compound & symmetry & case & method & remark & result \\
\hline
hexagonal TaSi2 & No. 180 & Ag at the Si position, element-rich limits at μi = μi(pure element) or where a vacancy formation energy reaches zero, other compounds neglected & optB86b-vdW on r2SCAN geometries & not checked against measurements & solution energy of Ag under Ta-rich conditions, relative to bulk Ag 1.12 eV; solution energy of Ag under Si-rich conditions, relative to bulk Ag 1.80 eV \\
cubic ZrN & No. 225 & Mo at the Zr position & optB86b-vdW on r2SCAN geometries & not checked against measurements & defect formation energy of dissolved Mo, chemical potentials fixed by bulk Mo and bulk Zr 3.16 eV \\
cubic Ni3Si & No. 221 & B at an interstitial site, energetically favored site, boron surrounded by 6 Ni, supplied by B2H6 decomposition giving off H2 & RPBE on rescaled r2SCAN geometries & not checked against measurements & E_sol (no ZPE) 0.91 eV; solution energy including r2SCAN zero-point energy 0.62 eV \\
ZrO2 glass & - & one Kr atom, lowest-energy solute site in one amorphous cell, centred 1.62 Å from the nearest atom of the solute-free host, minimum solute–host separation r(Kr–O) = 2.70 Å & PBE0-D3(BJ) on r2SCAN+rVV10 geometries & not checked against measurements; a learned potential made the glass; bonds of the glass change & incorporation energy E_inc (free-gas reference, negative means bound) 2.47 eV \\
an extra Cu atom in amorphous Ta75Si25 & - & relaxed from the largest voids, mean over sites & RPBE on r2SCAN geometries & not checked against measurements; a learned potential made the glass & incorporation energy with respect to bulk Cu 0.80 eV \\
extra Mo atom in PSG with P:Si = 1:8 & - & charge state +3, EF at midgap, averaged over the lowest-energy site of each cell & r2SCAN+rVV10 on r2SCAN geometries & not checked against measurements; the glass is a bond-switching model & incorporation energy with respect to bulk Mo 6.41 eV; solution energy relative to a free Mo atom 0.43 eV \\
Ru_i in amorphous ZrO2 & - & charge state +1, EF at midgap, averaged over the lowest-energy site of each cell & DD-PBE0 on r2SCAN geometries & not checked against measurements; a learned potential made the glass & solution energy relative to a free Ru atom -3.72 eV \\
Nb4N3 & I4/mmm & Co on Nb's site, the lowest of the inequivalent sites & PBEsol on r2SCAN geometries & not checked against measurements & defect formation energy of dissolved Co, chemical potentials fixed by bulk Co and bulk Nb 2.81 eV \\
orthorhombic TiSi2 & No. 70 & W at the Si position, element-rich limits at μi = μi(pure element) or where a vacancy formation energy reaches zero, other compounds neglected & PBEsol on r2SCAN geometries & not checked against measurements & solution energy of W under Ti-rich conditions, relative to bulk W 1.18 eV; solution energy of W under Si-rich conditions, relative to bulk W 2.19 eV \\
Ru_i in amorphous Zr2Al2O7 & - & charge state +4, EF at midgap, averaged over the lowest-energy site of each cell & r2SCAN & not checked against measurements; a learned potential made the glass & incorporation energy with respect to bulk Ru 4.01 eV; solution energy relative to a free Ru atom -2.26 eV \\
one extra Mo atom in 7% F fluorosilicate glass (SiOF) & - & charge state +1, EF at midgap, averaged over the lowest-energy site of each cell & DD-PBE0 on r2SCAN geometries & not checked against measurements; the glass is a bond-switching model & solution energy relative to a free Mo atom -1.88 eV \\
cubic Ir & No. 225 & substitutional Co & optB86b-vdW on r2SCAN geometries & not checked against measurements & E_sol(Co) vs. bulk Co 0.01 eV \\